r²SCAN run on GaS5Sr2Y (Cmc2_1) finished: single-crystal elastic constant C11 = 119 GPa, single-crystal elastic constant C12 = 28.4 GPa, single-crystal elastic constant C13 = 29.5 GPa, single-crystal elastic constant C22 = 64.3 GPa, single-crystal elastic constant C23 = 40.0 GPa, single-crystal elastic constant C33 = 68.2 GPa
r²SCAN run on As4Ga4HgS (R3m) finished: single-crystal elastic constant C11 = 127 GPa, single-crystal elastic constant C12 = 39.7 GPa, single-crystal elastic constant C13 = 35.9 GPa, single-crystal elastic constant C33 = 149 GPa, single-crystal elastic constant C44 = 35.1 GPa, single-crystal elastic constant C14 = -11.7 GPa
r2SCAN and PBEsol+U run on ZrV2Se4 (Cm) finished: single-crystal elastic constant C11 = 118 GPa, single-crystal elastic constant C12 = 32.9 GPa, single-crystal elastic constant C13 = 39.5 GPa, single-crystal elastic constant C22 = 119 GPa, single-crystal elastic constant C23 = 40.1 GPa, single-crystal elastic constant C33 = 122 GPa
r²SCAN run on MgNa4Se6Si2 (C2) finished: single-crystal elastic constant C11 = 67.4 GPa, single-crystal elastic constant C12 = 15.9 GPa, single-crystal elastic constant C13 = 17.6 GPa, single-crystal elastic constant C22 = 66.1 GPa, single-crystal elastic constant C23 = 14.6 GPa, single-crystal elastic constant C33 = 54.5 GPa
r2SCAN+rVV10 and r2SCAN run on AgAlSnSe4 (I-4) finished: single-crystal elastic constant C11 = 48.4 GPa, single-crystal elastic constant C12 = 21.5 GPa, single-crystal elastic constant C13 = 32.2 GPa, single-crystal elastic constant C33 = 49.5 GPa, single-crystal elastic constant C44 = 23.8 GPa, single-crystal elastic constant C66 = 18.8 GPa
r²SCAN run on AgGaSeS (Cc) finished: single-crystal elastic constant C11 = 93.8 GPa, single-crystal elastic constant C12 = 39.7 GPa, single-crystal elastic constant C13 = 51.4 GPa, single-crystal elastic constant C22 = 97.5 GPa, single-crystal elastic constant C23 = 54.7 GPa, single-crystal elastic constant C33 = 70.5 GPa
r²SCAN run on alpha-LiNOSi finished: single-crystal elastic constant C11 = 261 GPa, single-crystal elastic constant C12 = 52.8 GPa, single-crystal elastic constant C13 = 44.1 GPa, single-crystal elastic constant C22 = 179 GPa, single-crystal elastic constant C23 = 48.1 GPa, single-crystal elastic constant C33 = 298 GPa
r²SCAN run on K3B3O4(OH)4·2H2O (Cmc2_1) finished: single-crystal elastic constant C44 = 9.4 GPa, single-crystal elastic constant C55 = 12.2 GPa, single-crystal elastic constant C66 = 19.3 GPa
r²SCAN run on ordered Mg0.5Cd0.5S (Cm) finished: single-crystal elastic constant C46 = 6.9 GPa
r2SCAN+rVV10 and r2SCAN run on ZnBeTe2 (I-42d) finished: single-crystal elastic constant C11 = 87.6 GPa, single-crystal elastic constant C12 = 42.0 GPa, single-crystal elastic constant C13 = 41.5 GPa, single-crystal elastic constant C33 = 84.8 GPa, single-crystal elastic constant C44 = 42.3 GPa, single-crystal elastic constant C66 = 42.8 GPa
r²SCAN run on InGa7As8 (F-43m) finished: single-crystal elastic constant C11 = 111 GPa, single-crystal elastic constant C12 = 49.4 GPa, single-crystal elastic constant C44 = 55.9 GPa
r2SCAN+rVV10 and r2SCAN run on Zn2SnSe4 (I-4) finished: single-crystal elastic constant C11 = 62.5 GPa, single-crystal elastic constant C12 = 37.4 GPa, single-crystal elastic constant C13 = 31.8 GPa, single-crystal elastic constant C33 = 61.9 GPa, single-crystal elastic constant C44 = 32.0 GPa, single-crystal elastic constant C66 = 38.6 GPa
r2SCAN and HSE06 run on CoCr2SSe3 (Cm) finished: single-crystal elastic constant C46 = 2.8 GPa
r2SCAN and HSE06 run on MnS5Zn4 (P3m1) finished: single-crystal elastic constant C11 = 116 GPa, single-crystal elastic constant C12 = 55.3 GPa, single-crystal elastic constant C13 = 46.4 GPa, single-crystal elastic constant C33 = 142 GPa, single-crystal elastic constant C44 = 25.0 GPa, single-crystal elastic constant C14 = 0.3 GPa
r²SCAN run on VIrGe (F-43m) finished: single-crystal elastic constant C11 = 277 GPa, single-crystal elastic constant C12 = 169 GPa, single-crystal elastic constant C44 = 91.3 GPa
r2SCAN and HSE06 run on Ba2NbF8 (Cm) finished: single-crystal elastic constant C11 = 96.1 GPa, single-crystal elastic constant C12 = 45.5 GPa, single-crystal elastic constant C13 = 42.1 GPa, single-crystal elastic constant C22 = 54.5 GPa, single-crystal elastic constant C23 = 42.1 GPa, single-crystal elastic constant C33 = 128 GPa
r²SCAN run on ordered Hf0.5Zr0.5O2 (P-4m2) finished: single-crystal elastic constant C11 = 385 GPa, single-crystal elastic constant C12 = 238 GPa, single-crystal elastic constant C13 = 66.8 GPa, single-crystal elastic constant C33 = 307 GPa, single-crystal elastic constant C44 = 17.6 GPa, single-crystal elastic constant C66 = 178 GPa
r²SCAN run on AgAlO4Si (I-4) finished: single-crystal elastic constant C11 = 135 GPa, single-crystal elastic constant C12 = 51.0 GPa, single-crystal elastic constant C13 = 73.7 GPa, single-crystal elastic constant C33 = 122 GPa, single-crystal elastic constant C44 = 36.7 GPa, single-crystal elastic constant C66 = 35.2 GPa
r2SCAN+U and HSE06 run on LiO7P2V (P2_1) finished: single-crystal elastic constant C46 = -13.5 GPa
r²SCAN run on ordered MgSe0.5S0.5 (P3m1) finished: single-crystal elastic constant C11 = 82.0 GPa, single-crystal elastic constant C12 = 44.7 GPa, single-crystal elastic constant C13 = 38.1 GPa, single-crystal elastic constant C33 = 82.1 GPa, single-crystal elastic constant C44 = 17.5 GPa, single-crystal elastic constant C14 = -0.8 GPa
r²SCAN run on Ru3Sb2Zr2 (R3m) finished: single-crystal elastic constant C11 = 307 GPa, single-crystal elastic constant C12 = 122 GPa, single-crystal elastic constant C13 = 120 GPa, single-crystal elastic constant C33 = 287 GPa, single-crystal elastic constant C44 = 87.9 GPa, single-crystal elastic constant C14 = 5.4 GPa
r²SCAN run on BBaO5P (P3_221) finished: single-crystal elastic constant C11 = 147 GPa, single-crystal elastic constant C12 = 59.6 GPa, single-crystal elastic constant C13 = 40.4 GPa, single-crystal elastic constant C33 = 238 GPa, single-crystal elastic constant C44 = 36.3 GPa, single-crystal elastic constant C14 = -4.3 GPa
r²SCAN run on B2BaO5Zn (C2) finished: single-crystal elastic constant C46 = -2.1 GPa
r2SCAN+rVV10 and r2SCAN run on Al2Te5 (Cmc2_1) finished: single-crystal elastic constant C11 = 68.0 GPa, single-crystal elastic constant C12 = 13.6 GPa, single-crystal elastic constant C13 = 9.3 GPa, single-crystal elastic constant C22 = 31.3 GPa, single-crystal elastic constant C23 = 8.0 GPa, single-crystal elastic constant C33 = 24.7 GPa